Simulation summary

The (041) surface of Sc3Ni2Si3 (Cmcm) (no spin) was studied in r2SCAN meta-GGA, where its work function equals 3.49 eV.
a (10-11)-oriented rhombohedral Y<sub>3</sub>Rh<sub>4</sub>Hg surface (R-3m) was studied in r2SCAN meta-GGA, where its work function equals 3.61 eV.
Within r2SCAN+rVV10, the (041) surface of Ca5Al2As6 (Pbam) is found to have a work function of 4.22 eV.
Within r2SCAN meta-GGA, the (111) surface of Nb3Al2 (P4/mbm) is found to have a work function of 4.21 eV.
The (111) surface of Zr3Ag4Zn2 (Cccm) was studied in r2SCAN+rVV10, where its work function equals 3.87 eV.
Within r2SCAN meta-GGA, a (013)-oriented orthorhombic HfMnSi surface (Pnma) is found to have a work function of 4.09 eV.
Within r2SCAN+rVV10, the (041) surface of Mn2Pt5Ge (Pbam) is found to have a work function of 5.06 eV.
Within r2SCAN meta-GGA, a (103)-oriented tetragonal SrAg<sub>6</sub>Sn<sub>2</sub> surface (P4/mmm) is found to have a work function of 4.07 eV.